| crystal | symmetry | system | method | remark | result |
|---|---|---|---|---|---|
| Au1 Bi1 Sn1 | P3m1, No. 156 | (11-20) surface plane, film 10.5 angstroms in thickness | DFT-r2SCAN | - | density of states within about 0.2 eV of the Fermi energy 0.403 states/eV per atom |
| Mo2 Re1 S1 Se5 | Cm, No. 8 | isolated sheet, layer number N = 1 | optB88-vdW | doubtful: the average over energy may be far from the value at the Fermi level itself, and can even change the other way | density of states within about 0.2 eV of the Fermi energy 0.616 states/eV per atom |
| WMn2Ga | Fm-3m | (110) surface, 4.1 Å film | mBEEF | - | density of states within about 0.2 eV of the Fermi energy 0.722 states/eV per atom; spin polarization near EF -15.55 %; maximum spin magnetic moment on a single atom 2.920 μ_B |
| SrMgAu2Ga2 | P-3m1 | (10-10) surface, 3.9 Å film | DFT-r2SCAN | doubtful | density of states within about 0.2 eV of the Fermi energy 0.601 states/eV per atom |